{"compound": "MoW5", "space_group": "C2/m, No. 12", "method": "PBEsol", "DOS within ~0.2 eV of EF [states/eV per atom]": 0.489}